DFT results

We ran PBEsol on Mn<sub>2</sub>Ni<sub>3</sub>Au<sub>3</sub> (Pmmm, orthorhombic) and found that its bulk modulus is 184 GPa.